Calculated properties

CaTiMo(PO4)3 (R3c) | r²SCAN+U shifted to the HSE06 gap | refractive index at long wavelengths 1.88 | electronic permittivity 3.54 | refractive index at 589 nm 1.63 | birefringence at long wavelengths 0.114 | birefringence at 589 nm 0.529 | onset of direct absorption at 1 per μm 1.47 eV
TlSn2SbO8 (Cmmm) | r²SCAN shifted to the HSE06 gap | refractive index at long wavelengths 2.04 | electronic permittivity 4.16 | refractive index at 589 nm 2.11 | birefringence at long wavelengths 0.089 | birefringence at 589 nm 0.080 | onset of direct absorption at 1 per μm 2.84 eV